We ran r²SCAN on an O vacancy capturing one H in amorphous In-Ga-O (In:Ga = 1:5) (total charge 0, r(H–Ga)₁ = 1.69 Å, r(H–Ga)₂ = 1.82 Å, r(H···O) = 2.65 Å to the nearest O) (remark: a learned potential made the glass) and found that its H Bader charge is -0.49 e.
When the aqueous cleavage of the Si-O bond of Si(OSiH3)F2-OSiH3 (a cluster model of SiO2) by water (helped by H2PO4⁻) (3 further explicit waters, etchant at 1 mol/L, associative path) is calculated with ωB97M-V/SMD//B3LYP-D4 (remark: this method missed its lab check), the relative Gibbs energy of the post-reaction complex (25 °C, separated reactants as zero) is 26.2 kJ mol⁻¹.
When SiCl₄ on fluorinated bixbyite In₂O₃(111) (3.4 bridging F/nm²) (coverage 0.56 × 10¹⁴ cm⁻², molecular state) is calculated with r2SCAN+rVV10 (remark: at best metastable, as a reacted form is lower in r2SCAN+rVV10; a bond of the surface opens), the shortest Cl(adsorbate)-In(surface) bond length is 2.75 angstrom, the shortest Si(adsorbate)-F(surface) bond length is 1.64 angstrom and the largest Si-Cl bond length change upon adsorption is 0.335 angstrom.
When the Ga–Hf pair (neutral atoms, isolated) (lowest-energy state found, μ > 0 for Hf(δ+) polarity) is calculated with scalar-relativistic r2SCAN, the dipole moment μ at an interatomic distance of 0.35 Å is 0.11 D, the dipole moment μ at an interatomic distance of 0.4 Å is 2.16 D, the dipole moment μ at an interatomic distance of 0.45 Å is 2.24 D, the dipole moment μ at an interatomic distance of 0.5 Å is 2.44 D, the dipole moment μ at an interatomic distance of 0.6 Å is 3.10 D and the dipole moment μ at an interatomic distance of 0.7 Å is 4.06 D.
We ran RPBE//r2SCAN+rVV10 on the etch step F(g) → F (on the site's own Ge), with none of the surface's bonds parted (the first reaction of F• near the Ge-Ge back bond of (*Ge)2GeF2; once the site has reacted with 1 F2) on Si0.5Ge0.5(100)-(2×1), with one F on each dimer atom (1.22 nm² cell) (remark: not checked against measurements; its electronic state is in doubt; one random arrangement of the alloy) and found that its energy of reaction, separated reactants to product is -3.00 eV.
When L1₂-ordered Pt₃Ag is calculated with r2SCAN + spin-orbit coupling + Boltzmann transport (remark: the same calculation in r2SCAN missed its lab check), the electron mean free path at 295 K, ρλ/ρph is 5.53 nm and the current-weighted mean electron scattering length λ_mfp at 295 K is 6.98 nm.
When interstitial H diffusion in RhSi (rhodium silicide) (space group Pnma) (slowest diffusion direction, almost isotropic, tunneling neglected) is calculated with r2SCAN + harmonic transition-state theory (remark: not checked against measurements), the log10 of the diffusion coefficient in m²/s at 100 °C is -12.4, the log10 of the diffusion coefficient in m²/s at 400 °C is -9.6, the log10 of the diffusion coefficient in m²/s at 800 °C is -8.4, the diffusion Ea (local Arrhenius slope, 400 °C) is 0.45 eV and the common logarithm of the diffusion frequency factor D₀ in m²/s at 400 °C is -6.3.
We ran DFT-LDA on wurtzite-type AlN with gallium substituted on 8.33% and gadolinium on 8.33% of the cation sites (fully relaxed, single Al₄₀Ga₄Gd₄N₄₈ SQS, single domain) (remark: not checked against measurements) and found that its stress-form piezoelectric constant (e33) is 1.62 C/m2, its stress-form piezoelectric constant (e31) is -0.62 C/m2, its stress-form piezoelectric constant (e15) is -0.41 C/m2 and its e31,eff of a substrate-clamped thin film is -1.20 C/m2.
We ran r2SCAN+rVV10 on an F atom (in F4Mo; bonded to Mo) of reacted MoF6 (split into F4Mo (on Mo) and 2 × F (on Mo)) on uncovered (110) face of molybdenum (surface coverage 0.89 nm⁻²) (remark: other products may be lower) and found that its F–Mo bond length is 1.87 angstrom and its vertical offset Δz from the highest non-H atom of the pre-adsorption surface is 3.1 angstrom.
We ran r2SCAN+rVV10//rev-vdW-DF2 on surface-bound N(CH₃)₂ on the mixed Al/Rh-terminated (110) plane of RhAl (periodic surface cell of 1.01 square nanometres) (remark: not checked against measurements; the surface itself rearranges; a forced packing, past saturation) and found that its mean energy of formation per adspecies at a surface density of 6.9 nm⁻², relative to CH₄(g), NH₃(g) and H₂(g) is 2.78 eV.
When the reaction (EtCp)* → cyclo[C(CHCH3)CHCHCHCH]* + H* on Ru(0001) is calculated with optB88-vdW//rev-vdW-DF2 (remark: not checked against measurements), the ΔE of reaction with adsorbates at infinite separation is -0.57 eV.
We ran r²SCAN on a free-standing 1.77 nm thick (111) film of RuSi (space group Pm-3m) (21 atomic layers, both faces Si-terminated, 300 K, current along [10-1]) (remark: not checked against measurements) and found that its Sharvin conductance per width GSh/W at a Fermi-level offset of -0.2 eV is 10.6 G₀/nm, its Sharvin conductance per width GSh/W at a Fermi-level offset of -0.1 eV is 9.96 G₀/nm, its Sharvin conductance per width GSh/W at a Fermi-level offset of +0.1 eV is 9.30 G₀/nm and its Sharvin conductance per width GSh/W at a Fermi-level offset of +0.2 eV is 8.32 G₀/nm.
We ran RPBE ΔSCF on r2SCAN+rVV10 geometries on a surface Co atom (bonded to 7 Si, and to O of the adsorbate; 0.5 Å below the adsorbate-free surface's top heavy atom) beside intact adsorbed OH on clean CoSi₂(111) surface with Si–Co–Si trilayer termination (surface coverage 0.91 nm⁻²) (remark: its lab check passed, but had no case like this) and found that its Co 2p3/2 binding energy shift relative to the substrate peak is -0.35 eV.
When gaseous Mn(EtCp) (name: (ethylcyclopentadienyl)manganese) is calculated with B2GP-PLYP-D3(BJ)//ωB97X-D3(BJ) (remark: not checked against measurements), the electron affinity at the fixed neutral geometry is 0.43 eV, the adiabatic electron affinity is 0.79 eV and the VDE of the anion is 1.24 eV.
We ran ωB97M-V//r2SCAN+rVV10 on amorphous HfO₂ bearing 6.7 OH per nm², with adsorbed SF₄ (coverage 0.84 × 10¹⁴ cm⁻², molecular state) (remark: not checked against measurements; one small patch, and a learned potential made the glass) and found that its energy of adsorption, negative when adsorption is favorable is -0.98 eV.
We ran HSE06 on r2SCAN+rVV10 geometries on antipolar orthorhombic (Pbca) HfO2 with Al on 6.25% of the cation sites and compensating vacancies on 1.56% of the O sites (clamped to the polar phase's (111) plane at -1% biaxial strain, in its own lowest orientation, one quasi-random Hf30Al2O63 cell) (remark: not checked against measurements) and found that its highest occupied state relative to that of the polar Pca2_1 film (anion alignment) is 0.09 eV and its conduction-band-minimum shift from the polar Pca21 film's value, anion-aligned is -0.15 eV.